At the DFT (LDA) level, a (010) slab of titanium silicide TiSi (ca. 9 Å thick, outermost silicon exchanged for aluminum) shows a density of states within about 0.2 eV of the Fermi level of 0.819 states/eV per atom.

At the DFT (LDA) level, HfTiGe2 (space group Amm2) shows a density of states within about 0.2 eV of the Fermi level of 0.458 states/eV per atom and a mean Fermi velocity of 4.091 10⁵ m/s.

According to DFT (PBE), the (110) surface of W6C5 (space group C2/m) (8.7 Å film) has a density of states within about 0.2 eV of the Fermi level of 0.369 states/eV per atom.

According to DFT (PBE), the (100) surface of TiNiGeSi (space group Pmn21) (5.8 Å film) has a density of states within about 0.2 eV of the Fermi level of 0.780 states/eV per atom.

According to PBE+D3(BJ), diamond-cubic Ge (space group Fd-3m) (remark: doubtful) has a density of states within about 0.2 eV of the Fermi level of 0.015 states/eV per atom.

According to DFT (LDA), hexagonal zirconium nitride ZrN (space group #194) has a density of states within about 0.2 eV of the Fermi level of 0.369 states/eV per atom.

At the DFT (LDA) level, a nanosheet of orthorhombic ordered HfAsBr0.5I0.5 (space group #25) (2L) shows a density of states within about 0.2 eV of the Fermi level of 0.106 states/eV per atom.

At the DFT (LDA) level, the (001) surface of B27 FeB (8.0 Å thick layer) shows a density of states within about 0.2 eV of the Fermi level of 0.758 states/eV per atom, a spin polarisation near the Fermi level of -48.66 % and a largest spin moment on one atom of 1.805 μB.

According to DFT (LDA), a (100) slab of ruthenium oxide RuO2 (ca. 9 Å thick, outermost oxygen exchanged for selenium) has a density of states within about 0.2 eV of the Fermi level of 0.623 states/eV per atom.

At the DFT (r2SCAN) level, the (10-10) surface of trigonal tantalum molybdenum nitride TaMo3N4 (space group #164) (4.9 Å thick layer) shows a density of states within about 0.2 eV of the Fermi level of 0.409 states/eV per atom.

At the DFT (LDA) level, orthorhombic titanium palladium aluminum arsenide TiPdAlAs (space group #31) shows a density of states within about 0.2 eV of the Fermi level of 0.648 states/eV per atom.

At the DFT (PBE) level, the (11-20) surface of NbSiC2 (space group P63mc) (8.0 Å film) shows a density of states within about 0.2 eV of the Fermi level of 0.416 states/eV per atom.

At the PBE+D3(BJ) level, monoclinic gold indium antimonide AuIn2Sb2 (space group #13) shows a density of states within about 0.2 eV of the Fermi level of 0.363 states/eV per atom.

At the DFT (r2SCAN) level, half-Heusler MnNiAs shows a density of states within about 0.2 eV of the Fermi level of 0.299 states/eV per atom, a mean Fermi velocity of 6.560 10⁵ m/s, a spin polarisation near the Fermi level of 74.67 % and a largest spin moment on one atom of 3.893 μB.

According to DFT (LDA), the (11-20) surface of hexagonal CoAg intermetallic (space group #187) (5.3 Å thick layer) has a density of states within about 0.2 eV of the Fermi level of 1.085 states/eV per atom, a spin polarisation near the Fermi level of -61.51 % and a largest spin moment on one atom of 1.649 μB.

At the optB88-vdW level, the (010) surface of PdIn2 (space group I4/mmm) (7.3 Å film) (remark: doubtful) shows a density of states within about 0.2 eV of the Fermi level of 0.437 states/eV per atom.

At the DFT (r2SCAN) level, the (001) surface of gamma-TiCu (11.8 Å thick layer) shows a density of states within about 0.2 eV of the Fermi level of 1.030 states/eV per atom.

At the PW91 level, a (10-10) slab of AuCdSn2 intermetallic (~12 Å thick, indexed on the ordered crystal's axes, outermost Sn replaced by Si) (remark: doubtful) shows a density of states within about 0.2 eV of the Fermi level of 0.399 states/eV per atom.

According to DFT (r2SCAN), the (110) surface of rock-salt EuO (5.3 Å thick layer) (remark: doubtful) has a density of states within about 0.2 eV of the Fermi level of 0.685 states/eV per atom and a spin polarisation near the Fermi level of 99.97 %.

According to DFT (PBEsol), the (010) surface of orthorhombic cobalt nickel silicide CoNiSi2 (space group #26) (5.8 Å thick layer) has a density of states within about 0.2 eV of the Fermi level of 0.756 states/eV per atom.

According to DFT (PBEsol), a (311) film of Al (about 11 Å thick) has a density of states within about 0.2 eV of the Fermi level of 0.426 states/eV per atom.

At the DFT (LDA) level, a (110) slab of lanthanum aluminum germanide LaAlGe (ca. 8 Å thick, outermost aluminum exchanged for indium) shows a density of states within about 0.2 eV of the Fermi level of 0.494 states/eV per atom.

According to DFT (PBEsol), the (100) surface of D022 VNi3 (5.2 Å thick layer) has a density of states within about 0.2 eV of the Fermi level of 1.438 states/eV per atom.

According to PBE+D3(BJ), a nanosheet of monoclinic GeSSe (space group #10) (1 monolayer) has a density of states within about 0.2 eV of the Fermi level of 0.148 states/eV per atom.

According to vdW-DF-C09, the (100) surface of tetragonal Ti2Mo2CN (space group #119) (4.2 Å thick layer) has a density of states within about 0.2 eV of the Fermi level of 0.754 states/eV per atom.

At the DFT (r2SCAN) level, the (010) surface of h-TiAl2 (6.1 Å thick layer) shows a density of states within about 0.2 eV of the Fermi level of 0.389 states/eV per atom.

According to DFT (PBE), the (010) surface of HfW2TiO8 (space group Cmmm) (10.3 Å film) has a density of states within about 0.2 eV of the Fermi level of 0.525 states/eV per atom.

According to vdW-DF-cx, a nanosheet of monoclinic molybdenum rhenium sulfide MoReS4 (space group #8) (2L) has a density of states within about 0.2 eV of the Fermi level of 0.465 states/eV per atom.

At the DFT (PBE) level, the (110) surface of cubic CoFe intermetallic (space group #221) (9.9 Å thick layer) shows a density of states within about 0.2 eV of the Fermi level of 0.705 states/eV per atom, a spin polarisation near the Fermi level of -61.86 % and a largest spin moment on one atom of 2.764 μB.

At the DFT (r2SCAN) level, the (0001) surface of alpha-Ti (space group P63/mmc) (7.0 Å film) shows a density of states within about 0.2 eV of the Fermi level of 2.096 states/eV per atom.

At the DFT (PBE) level, the (10-10) surface of trigonal titanium indium nitride Ti2InN3 (space group #164) (8.0 Å thick layer) shows a density of states within about 0.2 eV of the Fermi level of 0.291 states/eV per atom.

According to DFT (PBEsol), the (100) surface of orthorhombic hafnium titanium nitride HfTiN (space group #31) (6.2 Å thick layer) has a density of states within about 0.2 eV of the Fermi level of 0.984 states/eV per atom.